Calculated properties

Ta6Bi6SrBa2O27 (013) (Immm) / r²SCAN / E_surf 1.04 J/m²
In12Ag6Pd8IrRhLi4 (331) (F-43m) / r2SCAN+rVV10 / E_surf 1.12 J/m²
Zr16Si4C5N15 (01-13) (P3m1) / r²SCAN / E_surf 2.36 J/m²
La4Si3 (321) (I-43d) / r2SCAN+rVV10 / E_surf 1.16 J/m²
SnZr3HfB2N2 (10-11) (P63mc) / GGA-PBEsol / E_surf 2.28 J/m²
Rh6Ca2B (111) (Fm-3m) / GGA-PBEsol / E_surf 1.69 J/m²
Al7Ti3 (11-1) (C2/m) / r²SCAN / E_surf 1.38 J/m²
Cd7Sb2Te4 (C2/c), (10-6) surface / r2SCAN+rVV10 (remark: perhaps lowered by a distortion) / E_surf 0.39 J/m²
CdMgSr2As2Te (01-12) (R3m) / r2SCAN+rVV10 / E_surf 0.77 J/m²
BiY2NaS2 (0001) (P-3m1) / r²SCAN / E_surf 0.47 J/m²
TiHgGa2 (P4/mmm), (212) surface / r²SCAN / E_surf 0.91 J/m²
CrCaTeO6 (10-13) (P-31c) / r²SCAN (remark: may be polar) / E_surf 0.92 J/m²
W2ZnSrNa8N8 (010) (C2) / r²SCAN (remark: may be polar) / E_surf 0.80 J/m²
InGaI3 (P21/c), (011) surface / r2SCAN+rVV10 / E_surf 0.17 J/m²
Bi4RhNi (011) (P21/c), spin-unpolarized / r2SCAN+rVV10 / E_surf 0.87 J/m²
Zn3La4O4TeSe2S2 (001) (I-4m2) / r²SCAN / E_surf 0.54 J/m²
IrCuTe2 (120) (Pnnm) / r2SCAN+rVV10 / E_surf 0.61 J/m²
ilmenite-type PbCaO3 (2-1-16) / r²SCAN / E_surf 1.06 J/m²
Sn8Co8MoNb7 (210) (F-43m), spin-unpolarized / r²SCAN / E_surf 2.33 J/m²
Sr2PI (R-3m), (0001) surface / r²SCAN / E_surf 0.35 J/m²
Zr2N (100) (I41/amd) / r²SCAN / E_surf 1.80 J/m²
AcBr3 (P63/m), (12-30) surface / r2SCAN+rVV10 / E_surf 0.28 J/m²
CaBe2Ge2-type Ni2LaAs2 (112), spin-unpolarized / r²SCAN / E_surf 0.99 J/m²
TaCoPtZn (F-43m), (331) surface / r²SCAN / E_surf 2.27 J/m²
Zr6ZnSb2 (P-62m), (21-30) surface / r²SCAN / E_surf 1.75 J/m²
B20 PtAl (P213), (201) surface / r²SCAN / E_surf 1.85 J/m²
Sn2Cu3La3Se2 (301) (I213) / r²SCAN (remark: may be polar) / E_surf 0.89 J/m²
Zr3NiPt2 (Cmcm), (311) surface, no spin / r²SCAN / E_surf 1.68 J/m²
Bi8Ag7CsF32 (111) (I4/mmm) / r²SCAN / E_surf 0.27 J/m²
MgBa2O3 (110) (Immm) / r²SCAN / E_surf 0.33 J/m²
SnNi3N (111) (Pm-3m), spin-unpolarized / r²SCAN / E_surf 0.89 J/m²
Ru3Rh (P21/m), (110) surface / r²SCAN / E_surf 3.01 J/m²